Simulation summary

According to r2SCAN, In replacing Ga (In$_\text{Ga}$) in tetragonal BaAu$_{2}$GaGe [I$\bar{4}$m2, tetragonal] (11.1% In) has a lattice constant a of 4.639 Å, a lattice constant c of 10.86 Å, a mean distance from the doped site to its 4 nearest neighbours of 2.759 Å and a change in volume per atom of 0.846 %.
According to r2SCAN, B replacing C (B$_\text{C}$) (site 1 of 2) in trigonal TaNb$_{2}$CN$_{2}$ [P3m1, trigonal] (1 in 8) has a lattice constant a of 3.010 Å, a lattice constant c of 16.57 Å, a mean distance from the doped site to its 6 nearest neighbours of 2.206 Å and a change in volume per atom of 0.392 %.
According to r2SCAN, triclinic TiRhPtPd [P$\bar{1}$, triclinic] has a lattice constant a of 3.822 Å, a lattice constant b of 3.868 Å, a lattice constant c of 3.933 Å, a density of 12.91 g/cm³, a mean distance to the nearest neighbour of 2.719 Å and a mean distance from Pd to its 12 nearest neighbours of 2.740 Å.
According to r2SCAN, N replacing C (N$_\text{C}$) in antiperovskite Y$_{3}$AlC (1 in 8) has a lattice constant a of 4.872 Å, a mean distance from the doped site to its 6 nearest neighbours of 2.430 Å and a change in volume per atom of -0.950 %.